Calculated properties

Within r²SCAN+rVV10, the (21-30) surface plane of CdS [#186] (terminated by a half-occupied layer of CdS over CdS, from the bulk band edges) is found to have an electron affinity χ of 4.80 eV. Experiment gives CdS (wurtzite, P63mc) an electron affinity of 4.73 eV.
The (10-11) surface plane of Ba₃Y₂WO₉ [#164] (terminated by BaO over Y, from the bulk band edges) was studied in r²SCAN, where its electron affinity χ equals 2.10 eV.
The (100) surface of SbOCl [P21/c] (ending in Cl over Sb and Cl, from the bulk band edges) was studied in HSE06, where its electron affinity χ equals 3.31 eV.
The (110) surface plane of Mn₂SnS₄ [#65] (terminated by a half-occupied layer of MnSn over 2 S, from the bulk band edges) was studied in HSE06, where its electron affinity χ equals 4.79 eV.
The (100) surface plane of RhSi₃P₃ [#4] (terminated by Si over P, P, Si and Si, from the bulk band edges) was studied in r²SCAN, where its electron affinity χ equals 4.10 eV.
Within r²SCAN+rVV10, the (001) surface plane of Ba₂Ge₂Te₅ [#33] (terminated by a half-occupied layer of Te over Te and Ge, from the bulk band edges) is found to have an electron affinity χ of 4.61 eV.
Within r²SCAN, the (001) surface plane of MgNi₂O₄ [#88] (terminated by 2 O over 2 Ni, from the bulk band edges) is found to have an electron affinity χ of 5.75 eV.
Within HSE06, the (001) surface plane of CaSn₂O₄ [#74] (terminated by Sn₂O₄ over Sn, from the bulk band edges) is found to have an electron affinity χ of 3.02 eV.
Within HSE06, the (001) surface of SnGe3O8 [Immm] (ending in 2 O over SnGe3O4, from the bulk band edges) is found to have an electron affinity χ of 5.61 eV.
Within HSE06, the (001) surface of CrPSe3 [P21/m] (ending in PSe over 2 Se, from the bulk band edges) is found to have an electron affinity χ of 4.39 eV.
Within r²SCAN, the (10-10) surface plane of Nd₃MnAlS₇ [#173] (terminated by a half-occupied layer of Mn over 2 S, from the bulk band edges) (remark: 4f levels left out) is found to have an electron affinity χ of 2.99 eV.
The (110) surface plane of Ag₂AsOF₅ [#44] (terminated by F over Ag, from the bulk band edges) was studied in HSE06, where its electron affinity χ equals 4.57 eV.
Within r²SCAN, the (113) surface plane of tetragonal LaFeAsO (terminated by Fe₂As₁.₅ (out of Fe₂As₂) over La, from the bulk band edges) is found to have an electron affinity χ of 3.33 eV.
The (100) surface plane of cubic double perovskite Rb₂KBiF₆ (terminated by KBiF₄ over F, from the bulk band edges) was studied in HSE06, where its electron affinity χ equals -1.16 eV.
Within HSE06, the (110) surface of Ba9La2S12 [C2/m] (ending in S over Ba, S, Ba, S and Ba, from the bulk band edges) is found to have an electron affinity χ of 2.05 eV.
Within HSE06, the (11-20) surface plane of MgZnCoF₆ [#163] (terminated by 3 F over MgZnCo, from the bulk band edges) is found to have an electron affinity χ of 2.98 eV.